Simulation summary

| Formula | Symmetry | System | experimental value | Functional | Remark | Result |
|---|---|---|---|---|---|---|
| tetragonal Sb5Se2 | I4/mmm | - | - | r2SCAN+D3(BJ) | without LO-TO splitting | highest Γ-point phonon frequency 169 1/cm |
| monoclinic InGa2Se3 | C2/m | - | - | PET-OMAD-S+D3(BJ) (machine-learned potential) | without LO-TO splitting | highest Γ-point phonon frequency 277 1/cm |
| triclinic SrAgAuSiTe3Se | P1 | - | - | hybrid DFT (HSE06) | - | V/N 31.1 Å³/atom |
| tetragonal Tl5AuO2Se | P4/mmm | - | - | DFT (r2SCAN) | - | computed band gap 0.00 eV |
| tetragonal Pt5Ni4Co | P4/mmm | +5.4% shear strain between [110] and [001] | - | DFT (r2SCAN) | - | net magnetization 0.73 μ_B/atom |
| monoclinic Rb2Na2Pb4SbAs3 | Cm | +2% biaxial strain in the (001) plane | - | SevenNet-l3i5 (machine-learned potential) | - | V/N 35.7 Å³/atom |
| tetragonal Rb2MoOCl5 | I4mm | on the lattice of Cs2MoOCl5 | - | DFT-PBEsol | - | maximum spin magnetic moment on a single atom 0.809 Bohr magnetons |
| corundum-type Mg4Nb2O9 | - | - | - | HSE06+BSE | - | binding energy of the first direct exciton 1.242 eV; first bright exciton energy EX 4.341 eV; BSE refractive index at 589 nm 2.014 |
| KFeO3 | R-3 | - | - | SOGGA | doubtful: it includes the strain energy of another functional's geometry | E_f -1.32 eV atom⁻¹ |
| monoclinic PtPdGeSi | Pm | -1% uniaxial strain along [001] | - | DFT-PBEsol | - | electronic DOS in a window of about ±0.2 eV centered on the Fermi energy 0.247 states/eV per atom; E_strained − E_unstrained 0.651 meV atom⁻¹; uniaxial stress (tension positive) -1.466 GPa |
| MgZr3N4 | I4/mmm | - | - | DFT (r2SCAN) | - | V/N 11.7 Å³/atom |
| orthorhombic ScLu2TaO7 | Cmcm | - | - | hybrid DFT (HSE06) | - | computed band gap 4.55 eV |
| tetragonal ZnTe | P4_2/mnm | +4.5% shear strain between [110] and [001] | unstrained ZnTe (zincblende, F-43m): refractive index = 2.8 (at 1030 nm) | DFT (r2SCAN) | - | lowest photon energy hν with α ≥ 10 μm⁻¹ 2.909 eV; reflectivity at 589 nm 27.47 %; refractive index at 589 nm 3.197; imaginary refractive index (589 nm) 0.134; refractive index at 193 nm 1.605; imaginary refractive index (193 nm) 2.478 |
| ZrRuFeSn | P-43m | - | - | PBEsol+DMFT | - | largest local d moment surviving at long times in the paramagnet 0.298 Bohr magnetons; largest instantaneous d-electron local moment 1.706 Bohr magnetons; quasiparticle mass enhancement 1/Z 1.585 |
| trigonal Al5InP2As4 | P3m1 | +2% uniaxial strain along [1-100], other dimensions held | - | hybrid DFT (HSE06) | - | computed smallest direct gap 1.880 eV; orientationally averaged effective hole mass (harmonic average) 0.311 m0; E_strained − E_unstrained 3.987 meV atom⁻¹; uniaxial stress (tension positive) 2.764 GPa |
| trigonal W3VS7Te | P3m1 | spins alternating (0001) planes | - | rev-vdW-DF2 | - | cell parameter a 3.208 Å; length of lattice vector c 25.08 Å; calculated density 7.090 g/cc; mean NN distance 2.427 Å |
| tetragonal UBi2 | P4/nmm | - | density = 12.38 g/cm³ (tetragonal), a = 4.454, c = 8.926 Å (Cu2Sb type) | DFT-PBEsol | not the ground state | calculated density 12.74 g/cc; mean NN distance 3.159 Å; cell parameter a 4.411 Å; length of lattice vector c 8.791 Å; average first-shell bond length around the Bi site 3.208 Å |
| orthorhombic NaTbO2 | Imma | - | - | SevenNet-0 (machine-learned potential) | - | speed of sound (shear waves, polycrystal) 3.098 km/s; ΘD (elastic) 427.2 K |
| orthorhombic LiGe2P3 | Imm2 | - | - | DFT (r2SCAN) | - | me* 0.23 m0 |
| hexagonal BaAg2 | P6/mmm | - | - | DFT (r2SCAN) | - | lowest optical-branch frequency at the BZ center (negative for an imaginary mode) 68.50 1/cm |
| orthorhombic WCo6Al5 | Cmmm | spins alternating (001) planes | - | DFT-PBEsol | - | calculated density 7.973 g/cc; mean NN distance 2.464 Å |
| Lu3Co2Zn | P4/mmm | - | - | hybrid DFT (HSE06) | - | net magnetization 0.20 μ_B/atom |
| tetragonal CdFeRh4Al2 | P4/mmm | - | - | optB88-vdW | - | net magnetization 0.55 μ_B/atom |
| hexagonal Pt2PbSi2 | P6_3/mmc | - | - | hybrid DFT (HSE06) | - | E_f -0.50 eV atom⁻¹ |